Computed values

film of Al0.8Be0.2O1.4 on gallium nitride | dielectric-dependent PBE0 (remark: a learned potential made the glass) | computed band gap of the dielectric 7.33 eV
amorphous Al0.5Ta0.5O1.22N0.52 on 4H-SiC | dielectric-dependent PBE0 (remark: a learned potential made the glass) | computed band gap of the dielectric 4.48 eV
film of indium phosphate on gallium nitride | dielectric-dependent PBE0 (remark: a learned potential made the glass) | computed band gap of the dielectric 5.99 eV
film of Nb0.9Si0.1O2.45 on gallium nitride | dielectric-dependent PBE0 (remark: a learned potential made the glass) | computed band gap of the dielectric 5.22 eV
film of Ca0.5Ta0.5O1.5N0.17 on 4H-SiC | dielectric-dependent PBE0 (remark: a learned potential made the glass) | computed band gap of the dielectric 5.57 eV
film of Ti0.7Mg0.3O1.7 on 4H-SiC | dielectric-dependent PBE0 (remark: a learned potential made the glass) | computed band gap of the dielectric 4.99 eV
amorphous Si0.9Al0.1O1.95 on GaN | dielectric-dependent PBE0 (remark: a learned potential made the glass) | computed band gap of the dielectric 9.32 eV
film of MgxBe1−xO (x = 0.7) on gallium nitride | dielectric-dependent PBE0 (remark: a learned potential made the glass) | computed band gap of the dielectric 6.32 eV
film of La0.9Ca0.1O1.45 on 4H-SiC | dielectric-dependent PBE0 (remark: a learned potential made the glass) | computed band gap of the dielectric 4.76 eV
film of magnesium oxide on 4H-SiC | dielectric-dependent PBE0 (remark: a learned potential made the glass) | computed band gap of the dielectric 5.66 eV
film of Al0.6Ho0.4O1.5 on gallium nitride | dielectric-dependent PBE0 (remark: a learned potential made the glass; 4f levels left out) | computed band gap of the dielectric 6.50 eV
film of La0.8Zr0.2O1.6 on 4H-SiC | dielectric-dependent PBE0 (remark: a learned potential made the glass) | computed band gap of the dielectric 5.47 eV